DFT results

Task: estimate the hybrid DFT (HSE06) result for C on O's site next to Sr on Hf's site in monoclinic HfO2 [P21/c] (remark: C_O–Sr_Hf(+4) may not be converged).
Answer: total magnetization for charge state q = +4 0 μB

Task: estimate the hybrid DFT (HSE06) result for a Li dopant on an Al site neighboring a S dopant on a N site in wurtzite aluminum nitride [P63mc] (remark: another spin is within 0.1 eV).
Answer: total magnetization for charge state q = +2 3 μB

Task: estimate the hybrid DFT (HSE06) result for Al on Zr's site next to Sc on Hf's site in HfZrO4 [Pc] (an ordered alloy) (remark: Al_Zr–Sc_Hf(+2) can rearrange into a lower defect; the host may rearrange around Al_Zr–Sc_Hf(+2); Al_Zr–Sc_Hf can rearrange into a lower defect).
Answer: total magnetization for charge state q = +2 2 μB

Task: estimate the hybrid DFT (HSE06) result for a Mg dopant on a Si site neighboring F at an interstitial site in α-quartz silica (remark: Mg_Si–F_i(+2) can rearrange into a lower defect; the host may rearrange around Mg_Si–F_i(+2); Mg_Si–F_i can rearrange into a lower defect).
Answer: total magnetization for charge state q = +2 1 μB